First-principles data

[r2SCAN] manganese at the coincidence-lattice interface of molybdenum (110) with the nitrogen-terminated (0001) face of WC-type TaN, energetically preferred site, 1.05 nm² of interface per solute atom, 15:14 surface cells matched at 0.4°, mismatch strain of 1.4% and -0.7% taken up by TaN (remark: an idealized interface, with no sites tried inside the TaN): shortest Mn-N distance from the solute = 2.16 Å, shortest Mn-Mo distance from the solute = 2.67 Å, shortest Mn-Ta distance from the solute = 2.77 Å, net Bader charge of the Mn solute = 0.78 e, Hirshfeld-projected local moment on the Mn impurity atom = 3.67 Bohr magnetons, Voronoi volume of the Mn solute = 14.1 Å3